First-principles data

- LiNbO3-type zinc metagermanate (R3c), antimony dopant on a germanium site, at the chemical potential limit most favorable to the defect: r2SCAN with HSE06 band edges defect formation energy E^f for a mid-gap Fermi level -0.74 eV
- TbB6 (Pm-3m), (110) surface, ending in half a plane of TbB2 over 2 B: DFT-r2SCAN work function 3.88 eV; vs experiment: TbB6 (Pm-3m): work function = 3.26 eV (thermionic emission)
- NbBr4 (C2/m), (001) surface, ending in 2 Br over Br: r2SCAN+rVV10 mean of the two principal surface stresses (tension positive) 0.0 N/m
- PdTe1−xBix (x = 0.75) (P63/mmc), chemically disordered alloy: DFT-r2SCAN heat of formation -0.32 eV per atom
- alpha-BBO(10-110), O-terminated, with BO beneath, from the bulk band edges: DFT-r2SCAN VBM depth below vacuum 6.39 eV
- RbYbO2(10-14) (R-3m), O-terminated, with RbYb beneath: DFT-r2SCAN mean of the two principal surface stresses (tension positive) 1.2 N/m
- GeVTe6 (C2/m), (20-1) surface, ending in Te over Te and Te: r2SCAN+rVV10 surface formation energy 0.19 J m-2
- HfSnO4 (Cmmm), hafnium self-interstitial: DD-RSH-CAM trap level E_t − E_v (4+/2+) 3.55 eV, trap depth E_c − E_t (4+/2+) 1.86 eV